At the HSE06-D3(BJ)//r²SCAN+rVV10 with a ωB97M-V cluster correction level, the etch step H2O2(g) → H2O (near the surface, with no covalent bond to it) + O (on the site's own Si and its neighbour Ge), with the surface's Si-Ge (the named bond) parted (the first reaction of H2O2 near the Si-Ge dimer bond of (*Ge)2(*GeH)SiH; Ge in place of three of the site's Si neighbours) on (2×1) Si(100) with H on every dimer atom, one each (1.18 nm² surface cell) (remark: not checked against measurements) shows an E_ads before reaction (negative = bound) of -0.23 eV and an E(product) − E(separated reactants) of -4.78 eV. According to r²SCAN+rVV10, the etch step (*O)3SiCl + HCl(g) → (*O)2SiCl2 + *OH (HCl breaking the Si-O back bond) on SiO₂(101) surface in the α-cristobalite phase with a silanol number of 4.9 OH/nm² (single silanols) (1.63 nm² surface cell) (remark: not checked against measurements) has an adsorption energy E_ads before reaction (negative = exothermic) of -0.35 eV, an E(product) − E(separated reactants) of 0.88 eV and a net energy change from non-interacting reactants to product at the preferred site among those tested of 0.08 eV. At the r²SCAN+rVV10 level, the reaction GeH4(g) → GeH3* + H* (dissociative adsorption) at the two atoms of one dimer (bare Ge and bare Ge) on clean Si0.5Ge0.5(001)-2×1, strained to the lattice of Si (−2.0%) (2.36 nm² cell) (remark: not checked against measurements; one random arrangement of the alloy) shows an E_ads before reaction (negative = bound) of -0.37 eV and an energy of the product relative to the separated reactants of -1.66 eV. At the RPBE//r²SCAN+rVV10 level, the etch step (*Ge)3GeH + HBr(g) → (*Ge)2GeHBr + *GeH (HBr breaking the Ge-Ge back bond) on H-Ge(111) surface with each top Ge atom singly terminated (1.25 nm² surface cell) (remark: not checked against measurements) shows an adsorption energy E_ads before reaction (negative = exothermic) of 0.05 eV and an E(product) − E(separated reactants) of 0.73 eV. According to ωB97M-V//r²SCAN+rVV10, the reaction O-H* + AlMe2Cl → O-AlMeCl* + CH4 (first ligand exchange) on hydroxylated monoclinic HfO₂(001) surface with a bridging OH density of 7.6 nm⁻² (1.06 nm² surface cell) (remark: not checked against measurements) has an E_ads before reaction (negative = bound) of -2.32 eV, a net reaction energy including product desorption, from separated reactants to separated products of -3.94 eV, a reaction energy from separated reactants to adsorbed products, before desorption of -4.23 eV and an energy needed to release the adsorbed product into the gas phase of 0.29 eV. At the r²SCAN+rVV10 level, the reaction MoO2Cl2 → MoO2Cl* + Cl* (dissociative adsorption) on unpassivated Au(111) surface (1.16 nm² surface cell) (remark: not checked against measurements) shows an E_ads before reaction (negative = bound) of -0.65 eV and an energy of the product relative to the separated reactants of -0.50 eV. According to r²SCAN+rVV10, the reaction Al(CH3)3(g) → Al(CH3)2* + CH3* (dissociative adsorption; Al(CH3)2 goes to the N rest atom and CH3 to the Ga adatom) at an adatom and the nearest rest atom (bare Ga and bare N) on GaN(0001̄)-(2×2)-Ga_ad, clean surface (1.05 nm² surface cell) (remark: not checked against measurements) has an E_ads before reaction (negative = bound) of -2.87 eV and an energy of the product relative to the separated reactants of -3.87 eV. At the r²SCAN+rVV10 level, the reaction N-Hf(NMe2)3* + N2H4 → N-Hf(NMe2)2(NHNH2)* + HNMe2 (co-reactant's ligand exchange; following N-H* + Hf(NMe2)4 → N-Hf(NMe2)3* + HNMe2; the grafted Hf is bonded to one NH and one NH2 of the surface) on β-Si3N4(0001) with 6.0 NH2 and 6.0 NH per nm² (1.50 nm² cell) (remark: not checked against measurements) shows an E_ads before reaction (negative = bound) of -0.94 eV, a net reaction energy including product desorption, from separated reactants to separated products of -0.18 eV, a reaction energy from separated reactants to separated products, best site found of -0.40 eV, a reaction energy from separated reactants to adsorbed products, before desorption of -0.67 eV and an energy needed to release the adsorbed product into the gas phase of 0.49 eV. At the rev-vdW-DF2//r²SCAN+rVV10 level, the etch step (*C)3SiH + CH3(g) → (*C)3Si• + CH4(g) (CH3• taking H) on 4H-SiC(0001), with one H on each top Si atom (0.98 nm² cell) (remark: not checked against measurements; on the hexagonally stacked one of this polytype's two terraces) shows an adsorption energy E_ads before reaction (negative = exothermic) of -0.11 eV, a reaction energy ΔE_r (free reactants → free products) of -0.86 eV, a reaction energy from separated reactants to adsorbed products of -0.97 eV and an energy required to desorb the volatile reaction product of 0.11 eV.